In5Al (space group Cmmm), neutral H interstitial, 36-atom cell | HSE12 | density of states within about 0.4 eV of the Fermi level: 0.368 states/eV per atom
Zr₃TaNb₂N₆ (space group P3m1, #156), Sb substitutional on Nb (site 2 of 2), 1 out of 8 | DFT (r2SCAN) | density of states within about 0.4 eV of the Fermi level: 0.326 states/eV per atom
PtAg₂Hg₂Cu₃ (space group Pmmm, #47) | AM05 | density of states within about 0.4 eV of the Fermi level: 0.307 states/eV per atom
VTaCSi (space group P3̄m1, #164), N substitutional on C (next to 6 V), 1 out of 8 | DFT (PBEsol) | density of states within about 0.4 eV of the Fermi level: 0.479 states/eV per atom
Ti₂Si₃ (space group Fmmm, #69), Sb substitutional on Si (site 1 of 2), 1 out of 18 | HISS | density of states within about 0.4 eV of the Fermi level: 0.275 states/eV per atom
Pd₂AuSnSb (space group P3m1, #156) | DFT (PBEsol) | density of states within about 0.4 eV of the Fermi level: 0.401 states/eV per atom
YPdAl₅ (space group P4/mmm, #123), In substitutional on Pd, 1 out of 4 | SG4 | density of states within about 0.4 eV of the Fermi level: 0.353 states/eV per atom
Nb₂Pd₉In (space group P4/mmm, #123), Cd substitutional on Pd (site 4 of 4), 1 out of 18 | BLYP | density of states within about 0.4 eV of the Fermi level: 0.859 states/eV per atom
Ti2NiSi2 (space group P4/mbm) | DFT (PBEsol) | density of states within about 0.4 eV of the Fermi level: 0.582 states/eV per atom | shear modulus (Hill average): 109.2 GPa | Young's modulus (Hill average): 270.4 GPa | elastic constant C11: 298.4 GPa | elastic constant C12: 104.4 GPa | elastic constant C13: 123.4 GPa
ScPdNiGa (space group F4̄3m, #216), Ta substitutional on Sc, 1 out of 8 | hybrid DFT (HSE06) | density of states within about 0.4 eV of the Fermi level: 0.427 states/eV per atom
LaZrTe3 (space group C2/m), neutral Zr vacancy, 30-atom cell | DFT (LDA) | density of states within about 0.4 eV of the Fermi level: 0.403 states/eV per atom
Ti₃Mo₂Si₃ (space group Amm2, #38), Sn substitutional on Si (site 4 of 4), x_Sn = 8.33% | hybrid DFT (HSE06) | density of states within about 0.4 eV of the Fermi level: 0.451 states/eV per atom
vanadium(III) oxide (space group R3̄, #148), Ti substitutional on vanadium (site 2 of 3), x_Ti = 6.25% | TM (remark: doubtful: the cells may be in different spin or electronic states, so their differences needn't come from the stated change) | density of states within about 0.4 eV of the Fermi level: 0.568 states/eV per atom | spin polarisation near the Fermi level: 38.29 % | net spin moment of the cell: 14.69 μB
Sr₂Pd₅P₂ (space group P4/mmm, #123) | BEEF-vdW | density of states within about 0.4 eV of the Fermi level: 0.370 states/eV per atom
Pb₄Bi₂IBr (space group P2/m, #10) | DFT (PBEsol) | density of states within about 0.4 eV of the Fermi level: 0.090 states/eV per atom | energy of mixing from Pb2BiI and Pb2BiBr in the R-3m structure: 4.549 meV/atom
Ba2MoCrO6 (space group Fm-3m), Nb substituting for Mo, 1 in 4 | DFT (PBEsol) | density of states within about 0.4 eV of the Fermi level: 0.212 states/eV per atom | spin polarisation near the Fermi level: -69.87 % | net spin moment of the cell: 9 μB | largest spin moment on one atom: 2.138 μB
Sc₂IrRu₃As₄ (space group C222, #21) | DFT (PBEsol) | density of states within about 0.4 eV of the Fermi level: 0.463 states/eV per atom
Pd₁₃In₃ (space group Amm2, #38), neutral Pd vacancy (site 5 of 7), 32-atom simulation cell | DFT (r2SCAN) | density of states within about 0.4 eV of the Fermi level: 0.741 states/eV per atom
Y₁₀Ga₃As₃ (space group P6̄2m, #189) | DFT (r2SCAN) | density of states within about 0.4 eV of the Fermi level: 0.604 states/eV per atom
Ti₄N₅ (space group I4/m, #87) | DFT (PBEsol) | density of states within about 0.4 eV of the Fermi level: 0.232 states/eV per atom
SrPtGa (space group P6̄m2, #187) | DFT (LDA) | density of states within about 0.4 eV of the Fermi level: 0.625 states/eV per atom
YNi₄In (space group F4̄3m, #216), neutral interstitial N atom, 24-atom simulation cell | hybrid DFT (HSE06) | density of states within about 0.4 eV of the Fermi level: 0.461 states/eV per atom
ScZrSi (space group P6̄2m, #189), neutral Zr vacancy, 27-atom simulation cell | hybrid DFT (HSE06) | density of states within about 0.4 eV of the Fermi level: 0.663 states/eV per atom
Mg₅Pd₂Cu (space group Pbam, #55), Ca substitutional on Mg (13-fold site), 1 out of 20 | hybrid DFT (HSE06) | density of states within about 0.4 eV of the Fermi level: 0.294 states/eV per atom
RuPt₄ (space group I4/m, #87) | r2SCAN+SOC | density of states within about 0.4 eV of the Fermi level: 1.241 states/eV per atom
Pd₃CuO₆ (space group R3, #146) | DFT (LDA) | density of states within about 0.4 eV of the Fermi level: 0.527 states/eV per atom
Sc4PdGa3 (space group P4/mmm), neutral Sc-on-Ga antisite (site 2 of 2), 32-atom cell | TM | density of states within about 0.4 eV of the Fermi level: 0.732 states/eV per atom
V₇Co₆ (space group R3̄m, #166) | r2SCAN+rVV10 | density of states within about 0.4 eV of the Fermi level: 1.110 states/eV per atom
Y₄BiAsTe₂ (space group P2/m, #10), neutral As vacancy, 32-atom simulation cell | DFT (LDA) | density of states within about 0.4 eV of the Fermi level: 0.472 states/eV per atom
V₅Se₄ (space group I4/m, #87), Cu substitutional on vanadium (7-fold site), 1 out of 15 | DFT (PBEsol) | density of states within about 0.4 eV of the Fermi level: 0.689 states/eV per atom
HfZrBi (space group Pnma) | optB88-vdW | density of states within about 0.4 eV of the Fermi level: 0.788 states/eV per atom
SrMgGaGe2 (space group I-4m2), neutral Ge vacancy, 25-atom cell | mBEEF | density of states within about 0.4 eV of the Fermi level: 0.264 states/eV per atom